Calculated properties

* amorphous InGaZnO<sub>4</sub> cooled from the melt at 270 K/ps, O atom (bonded to 2 In and 2 Zn; 3.25 Å from the defect) at an O vacancy holding two H (charge +2; as one H on metal and a hydroxyl; the missing O was bonded to 2 In and 2 Zn; nearest metals Zn at 1.7 Å, Zn at 1.9 Å, In at 2.9 Å, In at 3.4 Å and Ga at 3.5 Å): HSE06 on r²SCAN geometries (remark: such values missed their lab check; a learned potential made the glass; includes a lasting rearrangement of the glass) C_Q (e²qQ/h) of ¹⁷O -1.02 MHz
* amorphous In-Ga-Zn oxide (In:Ga:Zn = 2:1:1), O atom (bonded to 3 In; 2.95 Å from the defect) at an O vacancy (charge +2; the missing O was bonded to 1 In, 1 Ga and 1 Zn; nearest metals Ga at 2.1 Å, Zn at 2.1 Å, In at 2.3 Å, In at 3.7 Å and In at 3.8 Å): HSE06 on r²SCAN geometries (remark: such values missed their lab check; a learned potential made the glass) C_Q (e²qQ/h) of ¹⁷O 5.66 MHz
* amorphous In-Ga-Zn oxide (In:Ga:Zn = 1:1:4), O atom (bonded to 1 Ga and 3 Zn at 1.87 to 2.09 Å), defect-free, quenched sample 3: HSE06 on r²SCAN geometries (remark: such values missed their lab check; a learned potential made the glass) C_Q (e²qQ/h) of ¹⁷O 1.93 MHz
* a-InGaZnO (In:Ga:Zn = 1:1:2), O atom (bonded to 1 In and 3 Zn at 1.97 to 2.14 Å), defect-free, quenched sample 6: r2SCAN (remark: such values missed their lab check; a learned potential made the glass; the sign means little, as η is near 1) C_Q (e²qQ/h) of ¹⁷O 1.46 MHz, electric-field-gradient (EFG) asymmetry η 0.94
* a-InGaZnO (In:Ga:Zn = 3:1:2), O atom (bonded to 2 In and 1 Ga; 3.53 Å from the defect) at an O vacancy holding two H (charge +2; as one H on metal and a hydroxyl; the missing O was bonded to 4 In; nearest metals In at 2.0 Å, In at 2.2 Å, In at 2.3 Å, In at 2.5 Å and Ga at 3.5 Å): LAK on r²SCAN geometries (remark: such values missed their lab check; a learned potential made the glass; includes a lasting rearrangement of the glass) C_Q (e²qQ/h) of ¹⁷O 4.76 MHz